DFT results

## Ta5NbRh2 in P-4m2
r2SCAN meta-GGA results
permittivity at 633 nm (ε1): -2.3
permittivity at 633 nm (ε2): 40

## hexagonal tantalum manganese phosphide TaMnP in #189
r2SCAN meta-GGA results
permittivity at 633 nm (ε1): 2.9
permittivity at 633 nm (ε2): 26

## orthorhombic Ca-Cu-In compound Ca3Cu2In9 in #71
r2SCAN meta-GGA results
permittivity at 633 nm (ε1): -3.6
permittivity at 633 nm (ε2): 26

## hexagonal V2GeN in #194
r2SCAN meta-GGA results
permittivity at 633 nm (ε1): -4.2
permittivity at 633 nm (ε2): 17